Calculated properties

Calculations on the (0001) surface plane of CS14 (R-3m) with r2SCAN+rVV10 yield a surface energy of 0.14 J/m². Calculations on the (001) surface plane of Ag3SbSe4 (I-42m) with r2SCAN+rVV10 yield a surface energy of 0.31 J/m². With r²SCAN, we obtain for the (113) surface plane of Au5Pd7 (P-4m2) a surface energy of 1.29 J/m². With r2SCAN+rVV10, we obtain for the (112) surface of LaPt2Ge2 (P4/nmm) a surface energy of 1.30 J/m². With r²SCAN, we obtain for the (110) surface plane of AgBO4Zn2 (I-42m) a surface energy of 0.92 J/m². Calculations on the (10-13) surface plane of O8Sn3Zn2 (P6_3mc) with r²SCAN (remark: may be polar) yield a surface energy of 1.09 J/m². Calculations on the (010) surface plane of F5LiSi (P-1) with r2SCAN+rVV10 yield a surface energy of 0.42 J/m². With r²SCAN, we obtain for the (110) surface plane of AlCuSe4Sn (I-4) a surface energy of 0.59 J/m². With r²SCAN, we obtain for the (001) surface plane of Nd2ScSi2 (P4/mbm) a surface energy of 1.45 J/m². With PBEsol, we obtain for the (013) surface of Tb2Ni2Zn (Immm) (no spin) a surface energy of 1.40 J/m². Calculations on the (0001) surface plane of BaK2MgO8P2 (P-3m1) with r²SCAN yield a surface energy of 0.75 J/m². With r²SCAN, we obtain for the (010) surface plane of orthorhombic Gd2O5Ti a surface energy of 1.09 J/m². With r²SCAN, we obtain for the (101) surface plane of K3O8Ta (I-42m) a surface energy of 0.35 J/m². With r2SCAN+rVV10, we obtain for the (010) surface plane of AgCdInS3 (Cm) a surface energy of 0.53 J/m². Calculations on the (010) surface plane of LaPdSr (Cmcm) with r2SCAN+rVV10 yield a surface energy of 0.41 J/m². With r²SCAN, we obtain for the (01-15) surface plane of Fe9Sc2Th (R-3m) a surface energy of 2.06 J/m². With r²SCAN, we obtain for the (31-2) surface plane of InNTi4 (C2/m) a surface energy of 1.73 J/m². With r²SCAN, we obtain for the (11-3) surface of La2MgIrO6 (P21/c) a surface energy of 1.42 J/m². With r2SCAN+rVV10, we obtain for the (010) surface plane of MgSSe2Zn2 (Cmc2_1) a surface energy of 0.57 J/m². Calculations on the (20-1) surface plane of N2O5S3 (P2_1/c) with r2SCAN+rVV10 yield a surface energy of 0.17 J/m². With r2SCAN+rVV10, we obtain for the (101) surface plane of O22Pb18PdTi (I4) a surface energy of 0.59 J/m². With r2SCAN+rVV10, we obtain for the (0001) surface plane of LiSnTe2 (R-3m) a surface energy of 0.43 J/m². With r2SCAN+rVV10, we obtain for the (221) surface plane of Al2CuV (P4/mmm) a surface energy of 2.18 J/m². With r2SCAN+rVV10, we obtain for the (102) surface of paraelectric SbSI (Pnma) a surface energy of 0.25 J/m².